First-principles data

PET-MAD-S 1.6 (machine-learned potential) run on Pt2Si2TiZr in R3m, No. 160, (11-20) surface plane, 6.3 Å thick layer finished: surface energy = 2.07 J/m²
r2SCAN run on Au3LaSr in Cmcm, No. 63, (001) surface plane, 9.1 Å thick layer finished: surface energy = 0.89 J/m²
LDA run on Mn2RuSn in F-43m, (110) surface, 4.3 Å film (remark: doubtful: it includes the strain energy of another functional's geometry) finished: surface energy = 2.18 J/m²
vdW-DF run on Ga2Pd7Sc in I4/mmm, No. 139, (100) surface plane, 8.0 Å thick layer (remark: doubtful: it includes the strain energy of another functional's geometry) finished: surface energy = 1.28 J/m²
PET-MAD-S 1.6+D3(BJ) (machine-learned potential) run on In3NP2 in Imm2, No. 44, (010) surface plane, 11.9 Å thick layer finished: surface energy = 0.85 J/m²
PBEsol run on MgSiSr in Pnma, No. 62, (100) surface plane, 11.6 Å thick layer finished: surface energy = 1.16 J/m²
HSE06 run on AuCaZn2 in Cmcm, No. 63, (010) surface plane, 9.9 Å thick layer (remark: doubtful: it includes the strain energy of another functional's geometry) finished: surface energy = 0.68 J/m²
vdW-DF-cx run on AgInSr in P-62m, No. 189, (10-10) surface plane, 6.7 Å thick layer (remark: doubtful: it includes the strain energy of another functional's geometry) finished: surface energy = 0.94 J/m²
PET-OMat-S (machine-learned potential) run on Mg2Y6C in C2/m, (001) surface, 11.4 Å film finished: surface energy = 0.73 J/m²
HSE06 run on AlTa5W4 in P4/mmm, No. 123, (110) surface plane, 4.6 Å thick layer (remark: doubtful: it includes the strain energy of another functional's geometry) finished: surface energy = 2.95 J/m²
LDA run on CdTe3Zn2 in Imm2, No. 44, (010) surface plane, 6.6 Å thick layer (remark: doubtful: it includes the strain energy of another functional's geometry) finished: surface energy = 0.41 J/m²
Stillinger-Weber (force field) run on CdSSeZn in Pmn2_1, No. 31, (100) surface plane, 8.1 Å thick layer finished: surface energy = 0.93 J/m²
LDA run on Sc2Cu2Bi in P4/mbm, (101) surface, 5.0 Å film (remark: doubtful: it includes the strain energy of another functional's geometry) finished: surface energy = 1.61 J/m²
PBEsol run on Ca5Se4Te in I4/m, (001) surface, 9.0 Å film finished: surface energy = 0.40 J/m²
PBEsol run on ScO in R-3m, (11-20) surface, 9.8 Å film finished: surface energy = 1.17 J/m²
r2SCAN run on CHf4N3 in P-3m1, No. 164, (10-10) surface plane, 8.2 Å thick layer finished: surface energy = 2.45 J/m²
rVV10 run on InGaS2 in P21/m, (100) surface, 12.7 Å film (remark: doubtful: it includes the strain energy of another functional's geometry) finished: surface energy = 0.21 J/m²
LDA run on Ni5Ge in Cmmm, (010) surface, 5.2 Å film (remark: doubtful: it includes the strain energy of another functional's geometry) finished: surface energy = 2.95 J/m²
r2SCAN run on TlMnSbI6 in P312, (11-20) surface, 11.3 Å film finished: surface energy = 0.13 J/m²
SCAN run on β-OsP4 in P-1, (001) surface, 18.7 Å film (remark: doubtful: it includes the strain energy of another functional's geometry) finished: surface energy = 1.83 J/m²
optB88-vdW run on In4Sc5Zr in P4/mmm, No. 123, (101) surface plane, 9.7 Å thick layer (remark: doubtful: it includes the strain energy of another functional's geometry) finished: surface energy = 1.42 J/m²
HSE12 run on Mo5Nb6Pt in Immm, No. 71, (001) surface plane, 20.3 Å thick layer (remark: doubtful: it includes the strain energy of another functional's geometry) finished: surface energy = 3.34 J/m²
PET-MAD-S 1.6 (machine-learned potential) run on Al5Ni2Zr in I4/mmm, No. 139, (100) surface plane, 6.0 Å thick layer finished: surface energy = 1.87 J/m²
HISS run on SrAu2ZnSn in I-4m2, (100) surface, 4.4 Å film (remark: doubtful: it includes the strain energy of another functional's geometry) finished: surface energy = 0.85 J/m²